We ran PBEsol (partly with r²SCAN force constants) + T-matrix and Boltzmann transport on substitutional nitrogen on the antimony site in cubic GaSb (uncharged) (remark: the same calculation in r2SCAN missed its lab check; the host's gap nearly or wholly closes in this functional; sensitive to a small gap between the defect's levels) and found that its threshold defect concentration (lowering the lattice thermal conductivity at 300 K by 10%) is 1.3e+19 cm⁻³ and its threshold defect concentration (lowering the lattice thermal conductivity at 300 K by 50%) is 2.1e+20 cm⁻³. When a rutile-type GeO$_2$(110) slab with 1.9 HF per nm² adsorbed on its originally bare surface (simulation cell with a 1.07 nm² cross-section parallel to the surface) is calculated with r²SCAN+rVV10 (remark: from a provisional projection; sensitive to the slab's thickness), the mean ICOHP of the intact back bonds to Ge before the modification (surface O bonded to 1 H of the added atoms) is -7.64 eV and the mean ICOHP of the intact back bonds to Ge after the modification (surface O bonded to 1 H of the added atoms) is -5.17 eV.